Simulation summary

We ran HSE06 hybrid DFT on Al on Si's site next to Al on Si's site in diamond cubic Si (Fd-3m) (charge -1, spin 1/2, about D3d symmetry, nucleus: Si with 4 Si at 2.34 to 2.36 Å, 3.89 Å from the atom with the most spin, mean of 12 alike) and found that its net spin on the atom (in its Voronoi cell) is 0.000 electrons.